DFT results

According to r²SCAN+D3(BJ), tetragonal ordered TiTaSe0.75S0.25 in I4mm has a density of states within about 0.4 eV of the Fermi level of 0.533 states/eV per atom.
According to rVV10, 2H-tungsten ditelluride in P63/mmc (+1.6% uniaxial strain along [0001]) has an energy relative to the unstrained cell of 0.940 meV/atom and a uniaxial stress, positive in tension of 0.684 GPa.